Relaxed structures from a DFT study of the etch step *Al + *NH + HF(g) + HF(g) → *Al-F + *NH-H + HF(g) (HF splitting its H-F bond over Al and NH, with a second HF as the proton's relay) on AlN(10-10), with one F on each top Al and one H on each top N

They can include metastable forms, forms that only their symmetry keeps from distorting, and reference structures, such as a clean host or a free molecule. Many lattices were held, and may come from another functional. Learned potentials proposed many of the starting structures, and made any amorphous part.

A slab (48 Al, 14 F, 14 H and 48 N atoms), relaxed in r2SCAN+rVV10 with the first 60 atoms held:
124
Lattice="10.556 0 0 -4.6852 8.7729 0 0 0 27.5" pbc="T T F"
F 1.662 0.183 6
F 4.399 1.645 6
F 7.137 3.107 6
F -0.681 4.57 6
F 2.057 6.031 6
F 4.794 7.494 6
H 8.136 1.237 6.637
H 0.318 2.699 6.636
H 3.056 4.161 6.636
H 5.794 5.623 6.637
H -2.025 7.085 6.637
H 0.713 8.548 6.637
Al 1.38 0.71 7.552
N 8.307 0.917 7.597
Al 4.118 2.172 7.552
N 0.489 2.379 7.597
Al 6.856 3.635 7.552
N 3.227 3.841 7.597
Al -0.963 5.097 7.552
N 5.964 5.304 7.597
Al 1.775 6.559 7.552
N -1.854 6.766 7.597
Al 4.513 8.021 7.552
N 0.884 8.228 7.597
Al 6.636 0.751 8.45
N 3.015 0.944 8.467
Al -1.182 2.213 8.45
N 5.753 2.406 8.467
Al 1.556 3.675 8.45
N -2.065 3.868 8.467
Al 4.294 5.137 8.45
N 0.672 5.33 8.467
Al -3.524 6.599 8.45
N 3.41 6.792 8.467
Al -0.787 8.061 8.45
N -4.408 8.254 8.467
N 6.924 0.213 10.236
N -0.894 1.675 10.236
N 1.843 3.137 10.236
N 4.581 4.599 10.236
N -3.237 6.062 10.236
N -0.499 7.524 10.236
Al 0 0 10.25
Al 2.738 1.462 10.25
Al 5.476 2.924 10.25
Al -2.342 4.386 10.25
Al 0.395 5.848 10.25
Al 3.133 7.311 10.25
Al 5.278 0.001 11.14
Al 8.015 1.463 11.14
Al 0.197 2.925 11.14
Al 2.935 4.387 11.14
Al 5.673 5.849 11.14
Al -2.145 7.311 11.14
N 1.646 0.213 11.15
N 4.383 1.675 11.15
N 7.121 3.137 11.151
N -0.697 4.6 11.15
N 2.041 6.062 11.15
N 4.779 7.524 11.15
Al 1.369 0.728 12.939
N 8.284 0.944 12.927
Al 4.11 2.191 12.939
N 0.473 2.402 12.926
Al 6.841 3.662 12.938
N 3.217 3.866 12.93
Al -0.974 5.123 12.934
N 5.957 5.342 12.942
Al 1.763 6.583 12.935
N -1.864 6.795 12.927
Al 4.496 8.043 12.939
N 0.869 8.254 12.923
Al 6.632 0.73 13.841
N 3.017 0.94 13.839
Al 9.373 2.199 13.813
N 5.751 2.414 13.838
Al 1.57 3.648 13.819
N -2.071 3.881 13.841
Al 4.303 5.122 13.823
N 0.678 5.315 13.823
Al -3.492 6.592 13.849
N 3.406 6.795 13.845
Al -0.766 8.036 13.837
N 6.145 8.252 13.838
Al 10.524 0.027 15.607
N 6.877 0.232 15.618
Al 2.738 1.471 15.618
N 9.649 1.679 15.587
Al 5.475 2.921 15.628
N 1.849 3.126 15.612
Al -2.351 4.429 15.621
N 4.595 4.592 15.614
Al 0.392 5.862 15.595
Al 3.071 7.362 15.623
N -0.485 7.489 15.59
N -3.206 6.108 15.664
Al 5.664 5.864 16.438
N 1.611 0.216 16.472
Al 8.005 1.436 16.502
N 4.397 1.662 16.494
Al 0.197 2.901 16.477
N 7.14 3.127 16.475
Al 2.947 4.365 16.508
N -0.674 4.577 16.456
N 2.057 6.011 16.451
N 4.761 7.507 16.466
Al -2.053 7.396 16.668
Al 0.508 8.699 16.721
H 1.474 0.577 17.423
H 4.171 2.007 17.435
H -0.828 4.79 17.448
H 1.904 6.362 17.405
H 4.587 7.835 17.425
H 7.032 3.379 17.463
F -0.98 8.238 17.877
F 1.471 8.226 18.038
F 8.463 1.04 18.064
F 0.386 2.476 18.103
F 3.261 3.893 18.081
F 6.007 5.455 18.104
H 7.161 5.951 18.318
F -2.49 6.463 18.26
H -1.09 3.007 18.976
F -1.725 3.696 19.065

A slab (48 Al, 14 F, 14 H and 48 N atoms), relaxed in r2SCAN+rVV10 with the first 60 atoms held:
124
Lattice="10.556 0 0 -4.6852 8.7729 0 0 0 27.5" pbc="T T F"
F 1.662 0.183 6
F 4.399 1.645 6
F 7.137 3.107 6
F -0.681 4.57 6
F 2.057 6.031 6
F 4.794 7.494 6
H 8.136 1.237 6.637
H 0.318 2.699 6.636
H 3.056 4.161 6.636
H 5.794 5.623 6.637
H -2.025 7.085 6.637
H 0.713 8.548 6.637
Al 1.38 0.71 7.552
N 8.307 0.917 7.597
Al 4.118 2.172 7.552
N 0.489 2.379 7.597
Al 6.856 3.635 7.552
N 3.227 3.841 7.597
Al -0.963 5.097 7.552
N 5.964 5.304 7.597
Al 1.775 6.559 7.552
N -1.854 6.766 7.597
Al 4.513 8.021 7.552
N 0.884 8.228 7.597
Al 6.636 0.751 8.45
N 3.015 0.944 8.467
Al -1.182 2.213 8.45
N 5.753 2.406 8.467
Al 1.556 3.675 8.45
N -2.065 3.868 8.467
Al 4.294 5.137 8.45
N 0.672 5.33 8.467
Al -3.524 6.599 8.45
N 3.41 6.792 8.467
Al -0.787 8.061 8.45
N -4.408 8.254 8.467
N 6.924 0.213 10.236
N -0.894 1.675 10.236
N 1.843 3.137 10.236
N 4.581 4.599 10.236
N -3.237 6.062 10.236
N -0.499 7.524 10.236
Al 0 0 10.25
Al 2.738 1.462 10.25
Al 5.476 2.924 10.25
Al -2.342 4.386 10.25
Al 0.395 5.848 10.25
Al 3.133 7.311 10.25
Al 5.278 0.001 11.14
Al 8.015 1.463 11.14
Al 0.197 2.925 11.14
Al 2.935 4.387 11.14
Al 5.673 5.849 11.14
Al -2.145 7.311 11.14
N 1.646 0.213 11.15
N 4.383 1.675 11.15
N 7.121 3.137 11.151
N -0.697 4.6 11.15
N 2.041 6.062 11.15
N 4.779 7.524 11.15
Al 1.368 0.726 12.939
N 8.284 0.952 12.933
Al 4.114 2.192 12.937
N 0.473 2.401 12.925
Al 6.844 3.663 12.938
N 3.218 3.868 12.926
Al -0.984 5.126 12.926
N 5.959 5.341 12.933
Al 1.771 6.588 12.929
N -1.868 6.795 12.927
Al 4.491 8.048 12.939
N 0.863 8.247 12.93
Al 6.631 0.729 13.849
N 3.021 0.935 13.837
Al -1.173 2.197 13.831
N 5.757 2.414 13.827
Al 1.579 3.631 13.814
Al 4.309 5.127 13.827
N 0.674 5.299 13.816
Al -3.508 6.601 13.849
N 3.401 6.797 13.846
Al -0.776 8.031 13.848
N 6.136 8.261 13.834
N -2.055 3.889 13.86
Al 0.447 5.904 15.53
Al 10.525 0.007 15.617
N 6.876 0.223 15.622
Al 2.756 1.466 15.618
N -0.895 1.686 15.608
Al 5.482 2.945 15.61
N 1.861 3.128 15.596
Al 8.148 4.474 15.606
N 4.599 4.605 15.599
N -3.221 6.127 15.64
Al 3.084 7.356 15.638
N -0.495 7.452 15.614
N 7.154 3.137 16.45
N 1.614 0.224 16.464
Al 8.001 1.437 16.509
N 4.42 1.681 16.467
Al 0.299 2.776 16.541
Al 2.98 4.346 16.51
Al 5.684 5.851 16.524
N 2.045 5.978 16.45
N 4.76 7.504 16.481
N -0.703 4.461 16.715
Al -2.063 7.398 16.736
Al 0.503 8.71 16.744
H 1.478 0.585 17.418
H 4.182 2.015 17.411
H 6.978 3.415 17.424
H -0.352 5.166 17.386
H 1.905 6.366 17.394
H 4.596 7.835 17.441
H -1.329 4.082 17.492
F -0.962 8.4 17.859
F 1.476 8.115 18.008
F 8.416 1.044 18.07
F 0.581 2.338 18.115
F 3.197 3.826 18.075
F 5.852 5.283 18.084
F -2.236 6.368 18.106
H -2.463 4.995 18.849
F 8.331 4.071 18.927

A slab (48 Al, 14 F, 14 H and 48 N atoms), relaxed in r2SCAN+rVV10 with the first 60 atoms held:
124
Lattice="10.556 0 0 -4.6852 8.7729 0 0 0 27.5" pbc="T T F"
F 1.662 0.183 6
F 4.399 1.645 6
F 7.137 3.107 6
F -0.681 4.57 6
F 2.057 6.031 6
F 4.794 7.494 6
H 8.136 1.237 6.637
H 0.318 2.699 6.636
H 3.056 4.161 6.636
H 5.794 5.623 6.637
H -2.025 7.085 6.637
H 0.713 8.548 6.637
Al 1.38 0.71 7.552
N 8.307 0.917 7.597
Al 4.118 2.172 7.552
N 0.489 2.379 7.597
Al 6.856 3.635 7.552
N 3.227 3.841 7.597
Al -0.963 5.097 7.552
N 5.964 5.304 7.597
Al 1.775 6.559 7.552
N -1.854 6.766 7.597
Al 4.513 8.021 7.552
N 0.884 8.228 7.597
Al 6.636 0.751 8.45
N 3.015 0.944 8.467
Al -1.182 2.213 8.45
N 5.753 2.406 8.467
Al 1.556 3.675 8.45
N -2.065 3.868 8.467
Al 4.294 5.137 8.45
N 0.672 5.33 8.467
Al -3.524 6.599 8.45
N 3.41 6.792 8.467
Al -0.787 8.061 8.45
N -4.408 8.254 8.467
N 6.924 0.213 10.236
N -0.894 1.675 10.236
N 1.843 3.137 10.236
N 4.581 4.599 10.236
N -3.237 6.062 10.236
N -0.499 7.524 10.236
Al 0 0 10.25
Al 2.738 1.462 10.25
Al 5.476 2.924 10.25
Al -2.342 4.386 10.25
Al 0.395 5.848 10.25
Al 3.133 7.311 10.25
Al 5.278 0.001 11.14
Al 8.015 1.463 11.14
Al 0.197 2.925 11.14
Al 2.935 4.387 11.14
Al 5.673 5.849 11.14
Al -2.145 7.311 11.14
N 1.646 0.213 11.15
N 4.383 1.675 11.15
N 7.121 3.137 11.151
N -0.697 4.6 11.15
N 2.041 6.062 11.15
N 4.779 7.524 11.15
Al 1.369 0.733 12.938
N 8.292 0.944 12.928
Al 4.108 2.195 12.94
N 0.476 2.407 12.928
Al 6.843 3.656 12.939
N 3.212 3.868 12.93
Al -0.973 5.12 12.938
N 5.949 5.33 12.927
Al 1.765 6.581 12.939
N -1.867 6.794 12.928
Al 4.499 8.043 12.937
N 0.871 8.256 12.929
Al 6.647 0.734 13.829
N 3.015 0.947 13.839
Al -1.171 2.194 13.822
N 5.753 2.408 13.844
Al 1.568 3.653 13.829
N -2.065 3.867 13.837
Al 4.304 5.119 13.829
N 0.674 5.328 13.838
Al 7.04 6.582 13.821
N 3.41 6.794 13.842
Al -0.775 8.046 13.827
N 6.145 8.255 13.835
Al 10.543 0.015 15.618
N 6.929 0.218 15.612
Al 2.736 1.475 15.628
N -0.89 1.676 15.608
Al 5.464 2.944 15.632
N 1.841 3.13 15.62
Al 8.197 4.41 15.616
N 4.579 4.598 15.611
Al 0.388 5.876 15.618
N 7.314 6.061 15.6
Al 3.122 7.332 15.627
N -0.495 7.527 15.609
N 1.657 0.177 16.449
Al 8.028 1.448 16.521
N 4.403 1.649 16.477
Al 0.196 2.921 16.499
N 7.138 3.114 16.476
Al 2.946 4.37 16.525
N -0.687 4.583 16.46
Al 5.684 5.83 16.521
N 2.055 6.034 16.469
Al -2.132 7.286 16.512
N 4.792 7.498 16.478
Al 0.605 8.755 16.532
H 1.544 0.436 17.435
H 4.203 1.929 17.448
H 6.967 3.439 17.436
H -0.861 4.905 17.421
H 1.88 6.361 17.428
H 4.638 7.814 17.445
F 8.372 0.966 18.08
F 0.372 2.495 18.126
F 3.188 3.862 18.089
F 5.968 5.293 18.07
F -1.866 6.723 18.056
F 0.962 8.195 18.057
F 3.111 0.808 18.972
H 0.322 1.238 19.07
F 0.604 0.39 19.403
H 2.313 0.575 19.411

A slab (48 Al, 14 F, 14 H and 48 N atoms), relaxed in r2SCAN+rVV10 with the first 60 atoms held:
124
Lattice="10.556 0 0 -4.6852 8.7729 0 0 0 27.5" pbc="T T F"
F 1.662 0.183 6
F 4.399 1.645 6
F 7.137 3.107 6
F -0.681 4.57 6
F 2.057 6.031 6
F 4.794 7.494 6
H 8.136 1.237 6.637
H 0.318 2.699 6.636
H 3.056 4.161 6.636
H 5.794 5.623 6.637
H -2.025 7.085 6.637
H 0.713 8.548 6.637
Al 1.38 0.71 7.552
N 8.307 0.917 7.597
Al 4.118 2.172 7.552
N 0.489 2.379 7.597
Al 6.856 3.635 7.552
N 3.227 3.841 7.597
Al -0.963 5.097 7.552
N 5.964 5.304 7.597
Al 1.775 6.559 7.552
N -1.854 6.766 7.597
Al 4.513 8.021 7.552
N 0.884 8.228 7.597
Al 6.636 0.751 8.45
N 3.015 0.944 8.467
Al -1.182 2.213 8.45
N 5.753 2.406 8.467
Al 1.556 3.675 8.45
N -2.065 3.868 8.467
Al 4.294 5.137 8.45
N 0.672 5.33 8.467
Al -3.524 6.599 8.45
N 3.41 6.792 8.467
Al -0.787 8.061 8.45
N -4.408 8.254 8.467
N 6.924 0.213 10.236
N -0.894 1.675 10.236
N 1.843 3.137 10.236
N 4.581 4.599 10.236
N -3.237 6.062 10.236
N -0.499 7.524 10.236
Al 0 0 10.25
Al 2.738 1.462 10.25
Al 5.476 2.924 10.25
Al -2.342 4.386 10.25
Al 0.395 5.848 10.25
Al 3.133 7.311 10.25
Al 5.278 0.001 11.14
Al 8.015 1.463 11.14
Al 0.197 2.925 11.14
Al 2.935 4.387 11.14
Al 5.673 5.849 11.14
Al -2.145 7.311 11.14
N 1.646 0.213 11.15
N 4.383 1.675 11.15
N 7.121 3.137 11.151
N -0.697 4.6 11.15
N 2.041 6.062 11.15
N 4.779 7.524 11.15
Al 1.37 0.733 12.938
N 8.292 0.943 12.927
Al 4.106 2.194 12.941
N 0.477 2.407 12.927
Al 6.843 3.656 12.939
N 3.213 3.868 12.931
Al -0.973 5.119 12.939
N 5.949 5.33 12.928
Al 1.764 6.581 12.939
N -1.866 6.793 12.927
Al 4.502 8.042 12.939
N 0.87 8.255 12.929
Al 6.646 0.733 13.826
N 3.015 0.945 13.844
Al -1.171 2.194 13.82
N 5.752 2.408 13.844
Al 1.567 3.656 13.829
N -2.066 3.867 13.835
Al 4.304 5.119 13.828
N 0.674 5.33 13.842
Al -3.512 6.581 13.821
N 3.409 6.792 13.841
Al -0.776 8.043 13.827
N -4.406 8.254 13.834
Al -0.008 0.017 15.619
N 6.923 0.215 15.609
Al 2.727 1.478 15.632
N -0.891 1.672 15.598
Al 5.466 2.942 15.631
N 1.845 3.135 15.616
Al -2.35 4.403 15.621
N 4.584 4.599 15.616
Al 0.384 5.869 15.627
N -3.235 6.057 15.602
Al 3.12 7.333 15.624
N -0.498 7.525 15.609
N 1.661 0.182 16.472
Al 8.03 1.446 16.509
N 4.398 1.648 16.48
Al 0.203 2.905 16.51
N 7.135 3.111 16.47
Al 2.945 4.37 16.524
N -0.679 4.572 16.462
Al 5.684 5.84 16.502
N 2.055 6.036 16.476
Al -2.135 7.288 16.517
N 4.788 7.499 16.457
Al 0.604 8.753 16.522
H 1.468 0.443 17.448
H 4.228 1.965 17.443
H -0.873 4.845 17.435
H 1.884 6.358 17.438
H 4.678 7.811 17.431
H 7.036 3.405 17.45
F 8.344 0.957 18.075
F 0.42 2.38 18.085
F 3.235 3.85 18.079
F 5.982 5.409 18.102
F -1.866 6.741 18.067
F 0.899 8.23 18.073
F -1.868 3.536 19.009
H 6.362 6.924 19.03
F 6.202 7.849 19.021
H -1.37 2.747 19.065

A slab (48 Al, 13 F, 13 H and 48 N atoms), relaxed in r2SCAN+rVV10 with the first 60 atoms held:
122
Lattice="10.556 0 0 -4.6852 8.7729 0 0 0 27.5" pbc="T T F"
F 1.662 0.183 6
F 4.399 1.645 6
F 7.137 3.107 6
F -0.681 4.57 6
F 2.057 6.031 6
F 4.794 7.494 6
H 8.136 1.237 6.637
H 0.318 2.699 6.636
H 3.056 4.161 6.636
H 5.794 5.623 6.637
H -2.025 7.085 6.637
H 0.713 8.548 6.637
Al 1.38 0.71 7.552
N 8.307 0.917 7.597
Al 4.118 2.172 7.552
N 0.489 2.379 7.597
Al 6.856 3.635 7.552
N 3.227 3.841 7.597
Al -0.963 5.097 7.552
N 5.964 5.304 7.597
Al 1.775 6.559 7.552
N -1.854 6.766 7.597
Al 4.513 8.021 7.552
N 0.884 8.228 7.597
Al 6.636 0.751 8.45
N 3.015 0.944 8.467
Al -1.182 2.213 8.45
N 5.753 2.406 8.467
Al 1.556 3.675 8.45
N -2.065 3.868 8.467
Al 4.294 5.137 8.45
N 0.672 5.33 8.467
Al -3.524 6.599 8.45
N 3.41 6.792 8.467
Al -0.787 8.061 8.45
N -4.408 8.254 8.467
N 6.924 0.213 10.236
N -0.894 1.675 10.236
N 1.843 3.137 10.236
N 4.581 4.599 10.236
N -3.237 6.062 10.236
N -0.499 7.524 10.236
Al 0 0 10.25
Al 2.738 1.462 10.25
Al 5.476 2.924 10.25
Al -2.342 4.386 10.25
Al 0.395 5.848 10.25
Al 3.133 7.311 10.25
Al 5.278 0.001 11.14
Al 8.015 1.463 11.14
Al 0.197 2.925 11.14
Al 2.935 4.387 11.14
Al 5.673 5.849 11.14
Al -2.145 7.311 11.14
N 1.646 0.213 11.15
N 4.383 1.675 11.15
N 7.121 3.137 11.151
N -0.697 4.6 11.15
N 2.041 6.062 11.15
N 4.779 7.524 11.15
Al 1.367 0.742 12.939
N 8.291 0.947 12.941
Al 4.093 2.185 12.924
N 0.462 2.405 12.944
Al 6.847 3.651 12.931
N 3.203 3.863 12.925
Al -0.958 5.126 12.923
N 5.951 5.33 12.929
Al 1.757 6.588 12.939
N -1.858 6.799 12.925
Al 4.497 8.05 12.937
N 0.878 8.265 12.944
N 5.742 2.385 13.805
Al 1.557 3.654 13.838
N -2.041 3.867 13.802
Al 4.288 5.128 13.807
Al -3.515 6.602 13.806
N 3.398 6.799 13.827
Al -0.768 8.05 13.838
N -4.409 8.271 13.828
Al 6.672 0.726 13.882
N 3.01 0.948 13.851
Al 9.376 2.171 13.882
N 0.671 5.337 13.851
Al 5.358 2.924 15.528
Al -2.275 4.491 15.522
Al 10.534 0.009 15.624
Al 2.709 1.482 15.64
N 1.821 3.136 15.624
N 4.558 4.575 15.576
Al 0.395 5.885 15.64
N -3.203 6.071 15.574
Al 3.138 7.329 15.623
N -0.485 7.542 15.624
N 6.967 0.241 15.697
N 9.608 1.659 15.7
F 7.022 3.335 15.984
N 4.845 7.398 16.371
N 1.65 0.185 16.484
N 4.402 1.656 16.479
Al 2.933 4.368 16.527
N -0.694 4.574 16.479
Al 5.713 5.776 16.465
N 2.062 6.039 16.484
Al -2.128 7.306 16.525
Al 0.182 2.894 16.564
Al 0.63 8.769 16.568
Al 8.119 1.257 16.935
H 4.671 7.725 17.34
H 1.465 0.501 17.445
H 4.27 2.014 17.435
H -0.913 4.887 17.435
H 1.901 6.37 17.445
F 6.043 5.166 17.976
F 8.713 0.183 18.128
F 0.536 2.398 18.112
F 3.257 3.845 18.071
F -1.871 6.746 18.069
F 0.846 8.185 18.11
N 7.445 2.384 18.155
H 6.997 3.286 18.201
H 7.603 2.054 19.099
